Computed values

rutile GeO2 (P42/mnm), vacancy of O, charge +1, spin 1/2, about C2v symmetry, nucleus: Ge with 5 O at 1.78 to 1.85 Å, 3.7 Å from the atom with the most spin by PBEsol on HSE06 geometries (remark: this charge is never the stable one) => quadrupole coupling eQVzz/h of ⁷³Ge -20.9 MHz, net spin on the atom (in its Voronoi cell) 0.055 electrons